Simulation summary

When HfZr2B2C2 (R-3m) is calculated with r2SCAN, the magnetic moment is 0.00 μB per atom.